Calculated properties

## bare Mo(110), reaction Ta(NtBu)(NMe2)3 → C10H26N4Ta* + H* (by C-H scission; Ta(NtBu)(NMe2)3 = (tert-butylimido)tris(dimethylamido)tantalum) at a full inhibitor layer of aniline (bound by aniline → C6H6N* + ½ H2; 2.6 per nm²), 1.54 nm² cell
r²SCAN+rVV10 results
remark: not checked against measurements; an unconfirmed saddle
transition-state energy (relative to the separated reactants): 0.98 eV
activation barrier (from the adsorbed state): 1.93 eV
shift of the transition-state energy by the inhibitor (inhibited less uninhibited surface, each at its best site): 4.48 eV

## a-HfO₂ with a surface OH coverage of 6.7 per nm², reaction Hf(NEtMe)4 → HfC12H32N4(H)* (in which the surface's O-H bond parts, with what it took from the surface in brackets; Hf(NEtMe)4 = tetrakis(ethylmethylamido)hafnium) at a full inhibitor layer of aniline (bound by aniline + OH* → C6H6N* + H2O; 4.2 per nm²), 1.19 nm² surface unit cell, gas-phase pressure of 10 Pa
transition-state theory on r²SCAN+rVV10 results
remark: not checked against measurements; a product has no bond to the surface, and might desorb; a surface atom is drawn up, over an unknown barrier; an unconfirmed saddle; crowded by its periodic images; one patch of a glass that a learned potential made; the product can fall back, so it assumes a further step that takes 1 s; with estimated vibrations
log10 of the net rate per site in s⁻¹, ignoring competing reactions (150 °C): -30.8
log10 of the net rate per site in s⁻¹, ignoring competing reactions (250 °C): -28.4
log10 of the net rate per site in s⁻¹, ignoring competing reactions (350 °C): -26.8

## pristine Ru(0001), HfCl4 adsorbed on a full inhibitor layer of butylsilane (bound by SiH3(nBu) → SiC4H10* + H2; 6.3 per nm²), 1.57 nm² surface unit cell, gas-phase pressure of 10 Pa
transition-state theory on rev-vdW-DF2//r²SCAN+rVV10 results
remark: not checked against measurements; the reference layer relaxed to a lower form; with estimated vibrations
log10 of the equilibrium fractional coverage by the intact molecule, ignoring reactions (250 °C): -10.5

## pristine Cu(111), reaction [C6H6N]* + AlEt3 → Et* + [C6H6N]AlEt2 (AlEt3 = triethylaluminium) at a full inhibitor layer of aniline (bound by aniline → C6H6N* + ½ H2; 5.4 per nm²), less one molecule per cell,, surface cell area 1.48 nm²
rev-vdW-DF2//r²SCAN+rVV10 results
remark: not checked against measurements; a lower path may exist; from a constrained structure, not a true saddle
transition-state energy (relative to the separated reactants): 2.05 eV
activation barrier (from the adsorbed state): 2.68 eV

## wz-CoO(0001) with 5.7 bridging OH nm⁻², as a model of the native oxide on cobalt, reaction MoCl5 → MoCl4* + Cl* at a full inhibitor layer of butylphosphonic acid (bound by BuPO3H2 → PC4H10O3* + H*; 2.8 per nm²), less one molecule per cell,, surface cell area 1.40 nm²
rev-vdW-DF2//r²SCAN+rVV10 results
remark: not checked against measurements; a surface atom is drawn up, over an unknown barrier; in the adsorbed product the ligand only bridges to the surface; this method nearly closes the oxide's gap
reaction energy (from the separated reactants to the adsorbed products): -2.13 eV

## hydrogen-terminated silicon (110) surface with one H atom on each topmost Si, reaction Si-H* + Hf(MeCp)2Me(OMe) → Si-Me* + HfH(MeCp)2(OMe) (Hf(MeCp)2Me(OMe) = methoxo(methyl)bis(methylcyclopentadienyl)hafnium), surface cell area 1.25 nm²
optB88-vdW//r²SCAN+rVV10 results
remark: r2SCAN+rVV10 missed its lab check on barriers
activation barrier (from the adsorbed state): 2.10 eV
transition-state energy (relative to the separated reactants): 1.28 eV

## bare TiC(100), reaction Ru(tmm)(CO)3 → Ru(tmm)(CO)2* + CO* (Ru(tmm)(CO)3 = tricarbonyl(trimethylenemethane)ruthenium) at a full inhibitor layer of butanethiol (bound by BuSH → C4H9S* + H*; 2.5 per nm²), less one molecule per cell,, 1.21 nm² cell, gas at 10 Pa
transition-state theory on r²SCAN+rVV10 results
remark: not checked against measurements; with estimated vibrations
log10 of the prefactor of the reaction from the adsorbed state in s⁻¹ (250 °C): 13.1
log10 of the rate constant of the reaction from the adsorbed state in s⁻¹ (250 °C): 2.8

## β-Si3N4(0001) with 6.0 OH and 6.0 NH per nm², carrying the product of O-H* + Mo(PhEt)2 → O-Mo(PhEt)(PhEt·H)*, reaction Mo(PhEt)(PhEt·H)* + H2 → Mo(PhEt·H)(H2)* + PhEt (with the co-reactant's H-H bond parted), surface cell area 1.50 nm²
ωB97M-V//r²SCAN+rVV10 results
remark: not checked against measurements; the reference surface relaxed to a lower form; the slab has a lower form; the surface rearranged as it relaxed
reaction energy (from the separated reactants to the separated products): 0.59 eV